DFT (r2SCAN) run on rhombohedral MgHgO₂ (R-3m, No. 166) finished: ΔHf = -1.70 eV/atom
r2SCAN+rVV10 run on tetragonal NaAgAl₂S₄ (I-4, No. 82) finished: ΔHf = -1.20 eV/atom
MACE-MPA-0 (machine-learned potential) run on triclinic Sr₆Al₄As₅P₃ (P1, No. 1) finished: ΔHf = -0.98 eV/atom
r2SCAN+rVV10 run on monoclinic Zr₃TiZn₂N₂ (Pm, No. 6) finished: ΔHf = -1.13 eV/atom
DFT-PBEsol run on In2Ga3NAs4 (R3m) finished: ΔHf = -0.15 eV/atom
DFT (r2SCAN) run on TaV3Pt4Al4 (P-43m) finished: ΔHf = -0.66 eV/atom
rVV10+SOC run on tetragonal PtZn₂Al (P4/mmm, No. 123) (remark: doubtful: it includes the strain energy of another functional's geometry) finished: ΔHf = -0.35 eV/atom
hybrid DFT (HSE06) run on cubic MoCr₂Al (Fm-3m, No. 225) (remark: doubtful: it includes the strain energy of another functional's geometry) finished: ΔHf = 0.06 eV/atom
MACE-MPA-0 (machine-learned potential) run on Lu2Mn3NiGe4 (C222) finished: ΔHf = -0.50 eV/atom
DFT (r2SCAN) run on Sc2MgO4 (R3m) finished: ΔHf = -3.52 eV/atom
DFT (LDA) run on rhombohedral YScIn₂N₄ (R-3m, No. 166) (remark: doubtful: it includes the strain energy of another functional's geometry) finished: ΔHf = -1.09 eV/atom
PET-OMAD-S (machine-learned potential) run on cubic Ag₄Br₃I (Pm-3m, No. 221) finished: ΔHf = -0.34 eV/atom
PBEsol+D3(BJ) run on monoclinic MgZn₃S₂Se₂ (C2, No. 5) (remark: doubtful: it includes the strain energy of another functional's geometry) finished: ΔHf = -0.87 eV/atom
DFT-PBEsol run on tetragonal ZrCrAu₈ (P4/m, No. 83) finished: ΔHf = -0.21 eV/atom
DFT-PBEsol run on orthorhombic K₄Br₃Cl (Imm2, No. 44) finished: ΔHf = -1.83 eV/atom
DFT-PBEsol run on rhombohedral NbRu₃Si₄ (R3, No. 146) finished: ΔHf = -0.62 eV/atom